DFT results

compound, system, method, remark, adsorption energy before reaction (negative if bound) [eV]
SiO2(101) surface in the α-cristobalite phase with a silanol number of 4.9 OH/nm² (single silanols), "etch step (*O)3Si(NH2) + HCl(g) → (*O)3SiCl + NH3(g) (HCl replacing NH2), 1.63 nm² supercell", RPBE//r2SCAN+rVV10, not checked against measurements; a proton is already shared or passed in the adsorbed state, -0.48